compound	system	theory	remark	shift of the top interface's electron barrier from the stoichiometric interface's [eV]
a shorted capacitor of tetragonal (P4mm) BaTiO3 (001) between SrO-ended SrRuO3(001) electrodes	17 cation planes thick, ending in TiO2, cubic perovskite SrRuO3 strained to fit the film, abrupt single-domain model, with Zr in place of all the outermost cations at its top interface, polarized away from the top interface	r2SCAN+rVV10	not checked against measurements; a band edge is near the Fermi level in r2SCAN+rVV10, so carriers may spill into the film	-0.21
orthorhombic (Pca2_1) Hf0.5Zr0.5O2(001) ferroelectric capacitor with Mo(110) electrodes at zero bias	8 cation planes thick, ordered alloy, bcc Mo strained to fit the film, abrupt single-domain model, polarization counted from cubic fluorite, with Ti in place of all the outermost cations at its top interface, polarized away from the top interface	LDA on r2SCAN+rVV10 geometries	not checked against measurements	-0.26
orthorhombic (Pca2_1) Hf0.5Zr0.5O2(111) ferroelectric capacitor with Ru(0001) electrodes at zero bias	6 cation planes thick, ordered alloy, hcp Ru strained to fit the film, abrupt single-domain model, polarization counted from cubic fluorite, with 1/4 O removed for each outermost cation at its top interface, polarized toward the top interface	PBEsol on r2SCAN+rVV10 geometries	not checked against measurements	-0.15
orthorhombic (Pca2_1) Hf0.5Zr0.5O2(001) ferroelectric capacitor with W(110) electrodes at zero bias	8 cation planes thick, ordered alloy, bcc W strained to fit the film, abrupt single-domain model, polarization counted from cubic fluorite, with 1 O added for each outermost cation at its top interface, polarized away from the top interface	PBEsol on r2SCAN+rVV10 geometries	not checked against measurements	0.43
ferroelectric t-PbTiO3(001) (P4mm) between (001)-oriented platinum plates with no voltage across them	17 cation planes thick, ending in TiO2, fcc Pt strained to fit the film, abrupt single-domain model, with Nb in place of all the outermost cations at its top interface, polarized toward the top interface	RPBE on r2SCAN+rVV10 geometries	not checked against measurements	0.40
w-Al0.67Sc0.33N(0001) capacitor (Al(111) electrodes, shorted, V = 0)	8 cation planes thick, ordered alloy with zigzag chains of the rarer cation, fcc Al strained to fit the film, abrupt single-domain model, with 1/3 H added for each outermost cation at its top interface, polarized away from the top interface	TASK on r2SCAN+rVV10 geometries	not checked against measurements; an electrode reconstructed; an electrode reconstructed in the reference capacitor	0.02